DFT results

Calculations on a complex of an O atom occupying an As lattice site and a S atom occupying an As lattice site in GaAs (charge +1, spin 1/2, about Cs symmetry, nucleus: As with 4 Ga at 2.45 to 2.46 Å, 6.23 Å from the atom with the most spin, mean of 2 alike) with HSE06 (remark: this charge is never the stable one; the isotropic part lacks core polarization; in a test radical the isotropic part was over 25% off the all-electron value) yield an A_iso(⁷⁵As) of 38.2 MHz and an axial component T of the As-75 hyperfine tensor (A∥ = a_iso + 2T) of 6.05 MHz.